Q: What does r2SCAN give for Zn substituting for In in GdInO3 (P63cm) (1 in 6)?
A: The substitution energy is 2.34 eV.

Task: estimate the HISS result for the (010) surface of In4GaPSb4 (Cm) (8.9 Å film).
Answer: computed band gap 1.59 eV

Task: estimate the r2SCAN result for the (100) surface of La2Ru2Al (Immm) (8.0 Å film).
Answer: work function 3.10 eV

Task: estimate the PET-MAD-S 1.6 (machine-learned potential) result for a neutral La vacancy (next to 3 P and 3 S) in La8P4S3 (C2/m) (30-atom cell, from the pure elements).
Answer: formation energy 3.99 eV

Task: estimate the r2SCAN result for a zirconium substitutional on indium (site 2 of 3) in Ag₃CuIn₄Te₈ (P-4, #81) (1 in 8).
Answer: computed widest gap near the Fermi level 0.632 eV and computed gap between filled and empty levels 0.000 eV

Q: What does r2SCAN give for a neutral interstitial hydrogen atom in Pd₃AgCu₂ (P4/mmm, #123) (24-atom cell, from the pure elements)?
A: The formation energy is -0.11 eV.

Task: estimate the BLYP result for Hf₅ZrO₂ (C2, #5).
Answer: density of states within about 0.4 eV of the Fermi level 0.604 states/eV per atom

Q: What does HSE06 give for a neutral Ni-on-Pd antisite in PdNi2InSb (P3m1) (30-atom cell, from the pure elements) (remark: doubtful: it includes the strain energy of another functional's geometry)?
A: The formation energy is 0.92 eV.

Q: What does optB88-vdW give for Sn substituting for Cu (site 1 of 2) in Cu2ZnGeTe4 (I-4) (1 in 10) (remark: doubtful: it includes the strain energy of another functional's geometry)?
A: The substitution energy is 0.90 eV.

Task: estimate the r2SCAN result for a nickel substitutional on rhodium in NbRhAs₂ (Pnma, #62) (1 in 8).
Answer: lattice constant a 5.701 Å, lattice constant b 3.548 Å, lattice constant c 12.82 Å, mean distance from the doped site to its 5 nearest neighbours 2.461 Å and change in volume per atom -0.653 %

Q: What does MACE-MPA-0 (machine-learned potential) give for a (10-10) slab of Ti₃Cu₄Ge₂ (P-62m, #189) (21.2 Å film)?
A: The surface energy is 1.85 J/m².

Task: estimate the rev-vdW-DF2 result for a hafnium substitutional on lanthanum in LaYZnAl (F-43m, #216) (1 in 8).
Answer: density of states within about 0.4 eV of the Fermi level 0.739 states/eV per atom

Task: estimate the PET-OMat-S (machine-learned potential) result for Sc₂Ni₃Si (P6₃/mmc, #194).
Answer: bulk modulus 140 GPa

Q: What does r2SCAN give for a neutral selenium vacancy (next to 5 Pb and 1 Sn) in Pb₃SnSe₄ (I4/mmm, #139) (32-atom cell)?
A: The mean outward shift of the defect site's first shell of neighbours is -0.102 Å and the largest shift of a host atom is 0.450 Å.

Task: estimate the PET-OMAD-S (machine-learned potential) result for the (11-20) surface of Ga4AlN2P3 (R3m) (7.2 Å film).
Answer: surface energy 0.60 J/m²

Q: What does HSE06 give for Pt₂CuIn (I4/mmm, #139)?
A: The computed band gap is 0.00 eV.